{"formula": "α-Al2O3", "sg": "R-3c", "case": "N_i, charge state -3, free-carrier scattering neglected, defect concentration 1 × 10²⁰ cm⁻³, T = 300 K, RTA", "xc": "PBEsol (partly with r2SCAN force constants) + T-matrix and Boltzmann transport", "remark": "the same calculation in r2SCAN missed its lab check on dopants that give free carriers; the defect's scattering is probably a little low", "phonon frequency (below which 50% of the heat is carried) [THz]": 3.7, "phonon mean free path (below which 50% of the heat is carried) [nm]": 66}
{"formula": "3C-SiC", "sg": "F-43m", "case": "Hf_Si, charge state 0, defect concentration 1×10²⁰ cm⁻³, T = 300 K, within the RTA", "xc": "r2SCAN + T-matrix and Boltzmann transport", "remark": "this method missed its lab check", "phonon frequency (below which 50% of the heat is carried) [THz]": 6.0, "phonon mean free path (below which 50% of the heat is carried) [nm]": 96}
{"formula": "cubic GaP", "case": "O_i, charge state -2, free-carrier scattering neglected, defect concentration 1 × 10²⁰ cm⁻³, T = 300 K, RTA", "xc": "HSE06 (partly with r2SCAN force constants) + T-matrix and Boltzmann transport", "remark": "the same calculation in r2SCAN missed its lab check on dopants that give free carriers; the defect's scattering is probably a little low", "phonon frequency (below which 50% of the heat is carried) [THz]": 1.4, "phonon mean free path (below which 50% of the heat is carried) [nm]": 680}
{"formula": "zinc blende InAs", "case": "Ge_In, charge state +1, free-carrier scattering neglected, defect concentration 1 × 10²⁰ cm⁻³, T = 300 K, RTA", "xc": "PBEsol (partly with r2SCAN force constants) + T-matrix and Boltzmann transport", "remark": "the same calculation in r2SCAN missed its lab check on dopants that give free carriers; the defect's scattering is probably a little low; the host's gap nearly or wholly closes in this functional", "phonon frequency (below which 50% of the heat is carried) [THz]": 0.94, "phonon mean free path (below which 50% of the heat is carried) [nm]": 340}
{"formula": "c-BAs", "case": "Mo_B, charge state -1, free-carrier scattering neglected, defect concentration 1 × 10²⁰ cm⁻³, T = 300 K, RTA", "xc": "PBEsol (partly with r2SCAN force constants) + T-matrix and Boltzmann transport", "remark": "the same calculation in r2SCAN missed its lab check on dopants that give free carriers; from a small supercell, whose images affect the defect strongly", "phonon frequency (below which 50% of the heat is carried) [THz]": 3.5, "phonon mean free path (below which 50% of the heat is carried) [nm]": 180}
{"formula": "cubic GaAs", "case": "Sb_Ga, charge state 0, defect concentration 1×10²⁰ cm⁻³, T = 300 K, within the RTA", "xc": "r2SCAN + T-matrix and Boltzmann transport", "remark": "this method missed its lab check; rough, as its electronic state depends on the k-points", "phonon frequency (below which 50% of the heat is carried) [THz]": 2.6, "phonon mean free path (below which 50% of the heat is carried) [nm]": 61}
{"formula": "zinc blende BP", "sg": "F-43m", "case": "boron monovacancy (V_B), charge state -3, free-carrier scattering neglected, defect concentration 1 × 10²⁰ cm⁻³, T = 300 K, RTA", "xc": "r2SCAN + T-matrix and Boltzmann transport", "remark": "this method missed its lab check on dopants that give free carriers; a lower structure may have been missed; this charge state may not be the stable one", "phonon frequency (below which 50% of the heat is carried) [THz]": 3.2, "phonon mean free path (below which 50% of the heat is carried) [nm]": 720}
{"formula": "c-Si", "case": "Ta_Si, charge state +1, off-center Ta, free-carrier scattering neglected, defect concentration 1×10²⁰ cm⁻³, 300 K, RTA", "xc": "PBEsol (partly with r2SCAN force constants) + T-matrix and Boltzmann transport", "remark": "the same calculation in r2SCAN missed its lab check on dopants that give free carriers; from a small supercell, whose images affect the defect strongly", "phonon frequency (below which 50% of the heat is carried) [THz]": 1.0, "phonon mean free path (below which 50% of the heat is carried) [nm]": 1200}
{"formula": "zinc-blende GeSi", "sg": "F-43m", "case": "Pt on Si's site, ordered model, neutral, 1e20 defects/cm³, 300 K, relaxation-time approximation", "xc": "PBEsol (partly with r2SCAN force constants) + T-matrix and Boltzmann transport", "remark": "the same calculation in r2SCAN missed its lab check; may not be converged in the phonon mesh; rough, as its electronic state depends on the k-points; the real, disordered material conducts heat much less well; rough, as an atom is too loosely held to be harmonic; the force constants are rough", "phonon frequency (below which 50% of the heat is carried) [THz]": 3.1, "phonon mean free path (below which 50% of the heat is carried) [nm]": 29}
{"formula": "rutile SnO2", "sg": "P42/mnm", "case": "substitutional vanadium on the tin site, charge state +1, free-carrier scattering neglected, defect concentration 1 × 10²⁰ cm⁻³, T = 300 K, RTA", "xc": "r2SCAN + T-matrix and Boltzmann transport", "remark": "this method missed its lab check on dopants that give free carriers; the defect's scattering is probably a little low; the change in the bonds probably reaches beyond the atoms calculated", "phonon frequency (below which 50% of the heat is carried) [THz]": 2.8, "phonon mean free path (below which 50% of the heat is carried) [nm]": 70}
{"formula": "w-AlN", "case": "Ta_Al, charge state +2, free-carrier scattering neglected, defect concentration 1 × 10²⁰ cm⁻³, T = 300 K, RTA", "xc": "r2SCAN + T-matrix and Boltzmann transport", "remark": "this method missed its lab check on dopants that give free carriers; the defect's scattering is probably a little low", "phonon frequency (below which 50% of the heat is carried) [THz]": 6.8, "phonon mean free path (below which 50% of the heat is carried) [nm]": 43}
{"formula": "ZnInGaO4", "sg": "R3m", "case": "S_O, ordered structure, O site coordinated by 1 Ga and 3 Zn, neutral charge state, defect concentration 1×10²⁰ cm⁻³, 300 K, RTA", "xc": "PBEsol (partly with r2SCAN force constants) + T-matrix and Boltzmann transport", "remark": "the same calculation in r2SCAN missed its lab check; the real, disordered material conducts heat much less well", "phonon frequency (below which 50% of the heat is carried) [THz]": 1.4, "phonon mean free path (below which 50% of the heat is carried) [nm]": 250}
{"formula": "monoclinic HfO2", "sg": "P21/c", "case": "hafnium monovacancy (V_Hf), charge state -4, free-carrier scattering neglected, defect concentration 1 × 10²⁰ cm⁻³, T = 300 K, RTA", "xc": "HSE06 (partly with r2SCAN force constants) + T-matrix and Boltzmann transport", "remark": "the same calculation in r2SCAN missed its lab check on dopants that give free carriers; the defect's scattering is probably a little low; the change in the bonds probably reaches beyond the atoms calculated; the host's anharmonic force constants fit less well than usual; a lower structure may have been missed; this charge state may not be the stable one", "phonon frequency (below which 50% of the heat is carried) [THz]": 2.0, "phonon mean free path (below which 50% of the heat is carried) [nm]": 26}
{"formula": "MgO", "sg": "Fm-3m", "case": "Br on O's site, charge +1, no free-carrier scattering, 1e20 defects/cm³, 300 K, relaxation-time approximation", "xc": "HSE06 (partly with r2SCAN force constants) + T-matrix and Boltzmann transport", "remark": "the same calculation in r2SCAN missed its lab check on dopants that give free carriers; the defect's scattering is probably a little low", "phonon frequency (below which 50% of the heat is carried) [THz]": 5.5, "phonon mean free path (below which 50% of the heat is carried) [nm]": 31}
{"formula": "bixbyite In2O3", "sg": "Ia-3", "case": "Ag on In's site, C2-symmetric In site, neutral, 1e20 defects/cm³, 300 K, relaxation-time approximation", "xc": "HSE06 (partly with r2SCAN force constants) + T-matrix and Boltzmann transport", "remark": "the same calculation in r2SCAN missed its lab check; the change in the bonds probably reaches beyond the atoms calculated", "phonon frequency (below which 50% of the heat is carried) [THz]": 1.5, "phonon mean free path (below which 50% of the heat is carried) [nm]": 120}
{"formula": "wurtzite GaN", "sg": "P63mc", "case": "H_i, charge state +1, free-carrier scattering neglected, defect concentration 1 × 10²⁰ cm⁻³, T = 300 K, RTA", "xc": "HSE06 (partly with r2SCAN force constants) + T-matrix and Boltzmann transport", "remark": "the same calculation in r2SCAN missed its lab check on dopants that give free carriers; the defect's scattering is probably a little low; rough, as an atom is too loosely held to be harmonic", "phonon frequency (below which 50% of the heat is carried) [THz]": 2.7, "phonon mean free path (below which 50% of the heat is carried) [nm]": 280}